orthorhombic AgCu₂PTe₄ (space group Aem2, No. 39) by PET-OMat-S (machine-learned potential) => formation enthalpy 0.03 eV atom⁻¹
tetragonal MnCdGe₂As₄ (space group I4̄, No. 82) by r2SCAN => formation enthalpy -0.17 eV atom⁻¹
rhombohedral Nb₅Ga₂C₃ (niobium gallium carbide) (space group R3̄m, No. 166) by LDA (remark: doubtful: it includes the strain energy of another functional's geometry) => formation enthalpy -0.65 eV atom⁻¹
orthorhombic lanthanum gallium oxide (space group Imma, No. 74) by WC => formation enthalpy -2.92 eV atom⁻¹
orthorhombic intermetallic VFe₂Sn₃ (space group Cmmm, No. 65) by PBEsol => formation enthalpy -0.03 eV atom⁻¹
trigonal Pb₅HgS₃Te₃ (space group P3m1, No. 156) by TM => formation enthalpy -0.39 eV atom⁻¹
hexagonal ScTl₃C₃ (scandium thallium carbide) (space group P6₃/mmc, No. 194) by SCAN+rVV10 (remark: doubtful: it includes the strain energy of another functional's geometry) => formation enthalpy 1.01 eV atom⁻¹
Zr2GePTe2 (space group P-4m2) by rSCAN (remark: doubtful: it includes the strain energy of another functional's geometry) => formation enthalpy -0.99 eV atom⁻¹
monoclinic intermetallic V₂RhNi₈ (space group C2/m, No. 12) by HSE06 (remark: doubtful: it includes the strain energy of another functional's geometry) => formation enthalpy -0.04 eV atom⁻¹
cubic ruthenium monosilicide (space group Fm3̄m, No. 225) by r2SCAN => formation enthalpy 0.06 eV atom⁻¹; vs observed: RuSi (phase not stated): formation enthalpy = -67 kJ/mol (298 K)
Ta6W5Co (space group Immm) by PBEsol => formation enthalpy -0.09 eV atom⁻¹
triclinic Cu₂CdSnS₂Se₂ (space group P1, No. 1), P1 chemical order, 50% hetero-pairs by PBEsol => formation enthalpy -0.37 eV atom⁻¹
tetragonal NiSiP₂ (space group P4̄m2, No. 115) by LDA => formation enthalpy -0.32 eV atom⁻¹
monoclinic In₂AlAsN₄ (space group Pm, No. 6) by PET-MAD-S 1.6 (machine-learned potential) => formation enthalpy -0.17 eV atom⁻¹
orthorhombic intermetallic Ti₆AlSn (space group Pmm2, No. 25) by PBEsol => formation enthalpy -0.30 eV atom⁻¹
tetragonal intermetallic Ni₅Co₂Sn (space group I4/mmm, No. 139) by SevenNet-0 (machine-learned potential) => formation enthalpy -0.04 eV atom⁻¹
orthorhombic intermetallic TaW₅Mo (space group Fmm2, No. 42) by r2SCAN+SOC (remark: doubtful: it includes the strain energy of another functional's geometry) => formation enthalpy -0.03 eV atom⁻¹
tetragonal intermetallic OsPt₆Ni (space group P4/mmm, No. 123) by LDA => formation enthalpy 0.03 eV atom⁻¹
orthorhombic ordered Zn₀.₅Cd₀.₅S₀.₅Se₀.₂₅Te₀.₂₅ (space group Ama2, No. 40) by PET-OMat-S (machine-learned potential) => formation enthalpy -0.60 eV atom⁻¹
tetragonal Ag₃GaTe₄ (silver gallium telluride) (space group I4̄2m, No. 121) by PET-OMat-S (machine-learned potential) => formation enthalpy -0.14 eV atom⁻¹
rhombohedral intermetallic FeAu (space group R3̄m, No. 166), ferromagnetic by OFR2 => formation enthalpy 0.27 eV atom⁻¹
Ga5Al3Sb5As3 (space group Pm) by r2SCAN => formation enthalpy -0.18 eV atom⁻¹
orthorhombic Cs₂Ag₂ZrSe₄ (cesium silver zirconium selenide) (space group C222, No. 21) by LDA => formation enthalpy -1.01 eV atom⁻¹
tetragonal intermetallic ScPt₂Hg (space group P4/mmm, No. 123) by WC => formation enthalpy -0.84 eV atom⁻¹
BaAu5Zn (space group I-4m2) by HSE06 (remark: doubtful: it includes the strain energy of another functional's geometry) => formation enthalpy -0.38 eV atom⁻¹
trigonal Nb₃TiSi₂Sn₂ (space group P3̄m1, No. 164), P3̄m1 chemical order, 5% hetero-pairs by OFR2 (remark: doubtful: it includes the strain energy of another functional's geometry) => formation enthalpy -0.27 eV atom⁻¹
tetragonal intermetallic Hf₅Os₄Co (space group P4/mmm, No. 123) by r2SCAN => formation enthalpy -0.72 eV atom⁻¹
SrMg2InGe (space group I4mm) by PBEsol => formation enthalpy -0.41 eV atom⁻¹
LaPd4Ga (space group Cmmm) by HSE06 (remark: doubtful: it includes the strain energy of another functional's geometry) => formation enthalpy -0.99 eV atom⁻¹
tetragonal BeAg₂GeS₄ (space group I4̄, No. 82) by LDA (remark: doubtful: it includes the strain energy of another functional's geometry) => formation enthalpy -0.50 eV atom⁻¹
trigonal HgCu₃S₃Te (space group P3m1, No. 156) by LDA (remark: doubtful: it includes the strain energy of another functional's geometry) => formation enthalpy -0.16 eV atom⁻¹
trigonal KRuAlH₆ (potassium ruthenium aluminum hydride) (space group P312, No. 149) by MS2 (remark: doubtful: it includes the strain energy of another functional's geometry) => formation enthalpy -0.30 eV atom⁻¹